amorphous InGaZnO4 (cooled at 270 K/ps), O atom (bonded to 2 Ga and 2 Zn; 3.07 Å from the defect) at an O vacancy holding two H (charge 0; as two H on metals; the missing O was bonded to 3 Zn; nearest metals Zn at 1.6 Å, Zn at 2.1 Å, Zn at 2.3 Å, Zn at 3.1 Å and In at 3.7 Å) by HSE06 on r2SCAN geometries (remark: such values missed their lab check; a learned potential made the glass) => quadrupole coupling C_Q of ¹⁷O 3.73 MHz